{"formula": "BaPd₂Ge", "sg": "R3̄m, #166", "xc": "r²SCAN", "5p orbital population per Ba atom (occupied states)": 6.0, "Ba 5p-band center vs. E_F (occupied states) [eV]": -13.89, "4d orbital population per Pd atom (occupied states)": 9.4, "Pd 4d-band center vs. E_F (occupied states) [eV]": -3.18, "4s orbital population per Ge atom (occupied states)": 1.5, "Ge 4s-band center vs. E_F (occupied states) [eV]": -8.89}
{"formula": "Ca₅PtAu₂", "sg": "Pbam, #55", "xc": "r²SCAN", "interband ε_2 at 0.5 eV": 55, "interband ε_2 at 0.75 eV": 39, "interband ε_2 at 1 eV": 33, "interband ε_2 at 1.25 eV": 29, "interband ε_2 at 1.5 eV": 21, "interband ε_2 at 2 eV": 11}
{"formula": "BaSrZn", "sg": "P4/nmm", "xc": "r2SCAN+rVV10", "stiffness coefficient c11 [GPa]": 39.0, "stiffness coefficient c12 [GPa]": 7.9, "stiffness coefficient c13 [GPa]": 8.7, "stiffness coefficient c33 [GPa]": 30.0, "stiffness coefficient c44 [GPa]": 8.5, "stiffness coefficient c66 [GPa]": 14.4}
{"formula": "La₃CuAg₂In₃", "sg": "P6̄2m, #189", "xc": "r²SCAN", "stiffness coefficient c11 [GPa]": 95.2, "stiffness coefficient c12 [GPa]": 41.3, "stiffness coefficient c13 [GPa]": 54.5, "stiffness coefficient c33 [GPa]": 90.4, "stiffness coefficient c44 [GPa]": 37.7}